{"formula": "gaseous MnCp(CO)(CNMe)", "case": "name: carbonyl(cyclopentadienyl)(methyl isocyanide)manganese", "xc": "G0W0@ωB97X-D3(BJ)//ωB97X-D3(BJ)", "remark": "not checked against measurements; a ground state's spin is unsure", "binding energy of occupied level 25 (counted from the highest, with levels of like energy grouped) [eV]": 30.0, "binding energy of occupied level 26 (counted from the highest, with levels of like energy grouped) [eV]": 32.8}
{"formula": "gas-phase dissociative ionization e⁻ + BMe2(CH2SiMe3) → BMe(CH2SiMe3) + CH3⁺ + 2 e⁻", "xc": "CCSD(T)//ωB97X-D3(BJ)", "remark": "not checked against measurements", "thermochemical threshold energy at 0 K [eV]": 14.20}
{"formula": "amorphous In-Ga-Zn oxide (In:Ga:Zn = 1:3:6)", "case": "O atom (neighbours Zn at 1.88 Å (which has 3 O), Ga at 1.94 Å (4 O), Zn at 2.04 Å (4 O), Zn at 2.22 Å (4 O); 2.75 Å from the defect) at an O vacancy (charge +2; the missing O was bonded to 4 Zn; nearest metals Zn at 2.1 Å, Zn at 2.6 Å, Zn at 2.8 Å, Zn at 2.9 Å and Ga at 3.5 Å), 1 eV broadening, energy scale calibrated to ZnO's measured peak", "xc": "LAK with a full core hole on r²SCAN geometries", "remark": "not checked against measurements; a learned potential made the glass", "peak cross-section of the O K-edge absorption (1st of 3 peaks) [Mb]": 1.07, "peak cross-section of the O K-edge absorption (2nd of 3 peaks) [Mb]": 0.84, "peak cross-section of the O K-edge absorption (3rd of 3 peaks) [Mb]": 0.49}
{"formula": "hydroxylated (-111) surface of monoclinic HfO2 with 2.3 terminal OH/nm² and 2.3 bridging OH/nm²", "case": "band of the antisymmetric Hf-O stretch of O bonded to two Hf (one mode per cell) at the reacting site after the step O-H* + Hf(OMe)4 → O-Hf(OMe)3* + MeOH, A_cell = 1.3 nm²", "xc": "PBEsol", "remark": "such values missed their lab check in r2SCAN+rVV10; the product may have lower forms", "harmonic wavenumber [cm-1]": 690}
{"formula": "cleavage of SiH3CH3* into SiH2CH3* and H* on the (100) face of Co/Si-terminated CoSi predosed with 0.6 iPr-dad per square nanometre", "case": "1.56 nm² cell, iPr-dad: 1,4-diisopropyl-1,4-diazabutadiene", "xc": "optB88-vdW//rev-vdW-DF2", "remark": "the same calculation in rev-vdW-DF2 missed its lab check on clean surfaces' barriers; the clean surface's value is doubtful; the clean surface's cell may differ in width", "energy of the transition state less that on the clean surface, both relative to the gas [eV]": -0.07}
{"formula": "one H atom on free-standing monolayer h-BN with a six-atom hole (one ring)", "case": "at its landing site", "xc": "rev-vdW-DF2 on r²SCAN+rVV10 geometries", "net spin moment [μB]": 1}
{"formula": "Ti-doped Si (Fd-3m, 3.9×10²⁰ cm⁻³, 0.781 at.% substitutional Ti)", "case": "neutral dopants in a periodic supercell, undoped r2SCAN lattice parameters, without SOC", "xc": "TASK on r²SCAN geometries", "remark": "not checked against measurements", "number of free carriers per dopant in the host's bands": 0.00}
{"formula": "amorphous 1:2:1 indium-gallium-zinc oxide", "case": "O atom (bonded to 2 Ga and 2 Zn; 2.80 Å from the defect) at interstitial H (charge -1; as H on metal; nearest metals Ga at 1.6 Å, Ga at 2.7 Å, Ga at 2.9 Å, Zn at 3.2 Å and Zn at 3.4 Å)", "xc": "LAK on r²SCAN geometries", "remark": "such values missed their lab check; a learned potential made the glass; usually not the lowest form at this charge", "quadrupole coupling C_Q of ¹⁷O [MHz]": 1.59}